Simulation summary

compound & symmetry & system & functional & result \\
\hline
CdPb4STe4 & R-3m & +1% [1-100] uniaxial strain & HSE06 hybrid DFT & lowest optical phonon at the zone centre (negative if imaginary) 10.76 cm⁻¹ \\
AgLuSSe & R-3m & - & DFT (PBEsol) & lowest optical phonon at the zone centre (negative if imaginary) 50.47 cm⁻¹ \\
CuFr5O2Te & P4/mmm & under biaxial strain of -2% in the (110) plane & HISS & lowest optical phonon at the zone centre (negative if imaginary) 26.23 cm⁻¹ \\
Al2GaAs3 & C2221 & - & r2SCAN meta-GGA & lowest optical phonon at the zone centre (negative if imaginary) 82.25 cm⁻¹; mean lattice thermal conductivity at 300 K 38.40 W/(m K); mean lattice thermal conductivity at 300 K with a single isotope of each element 38.93 W/(m K) \\
Heusler AlCo2Ti & Fm-3m & - & SevenNet-0 (machine-learned potential) & lowest optical phonon at the zone centre (negative if imaginary) 116.7 cm⁻¹ \\
CdCu2Zr & Fm-3m & - & PET-OMAD-S (machine-learned potential) & lowest optical phonon at the zone centre (negative if imaginary) 132.1 cm⁻¹ \\
CuAgB2S4 & I-4 & - & DFT-LDA & lowest optical phonon at the zone centre (negative if imaginary) 69.83 cm⁻¹ \\
Ga4Pt2ZrHf & Amm2 & - & MACE-MPA-0 (machine-learned potential) & lowest optical phonon at the zone centre (negative if imaginary) 70.74 cm⁻¹ \\
PdCaO3 & P6322 & - & DFT (PBEsol) & lowest optical phonon at the zone centre (negative if imaginary) 103.6 cm⁻¹; mean electronic relative permittivity 5.480; long-wavelength refractive index (mean over directions) 2.341; birefringence (extraordinary less ordinary index) 0.707 \\
AuRaSeF & P4/nmm & under biaxial strain of -1.5% in the (110) plane & PET-MAD-S 1.6 (machine-learned potential) & lowest optical phonon at the zone centre (negative if imaginary) -57.91 cm⁻¹ \\
NiPt7 & Fm-3m & under biaxial strain of +2% in the (001) plane & MACE-MPA-0 (machine-learned potential) & lowest optical phonon at the zone centre (negative if imaginary) 61.06 cm⁻¹ \\
Ga2SrBa & P4/mmm & - & PET-MAD-S 1.6 (machine-learned potential) & lowest optical phonon at the zone centre (negative if imaginary) 68.95 cm⁻¹ \\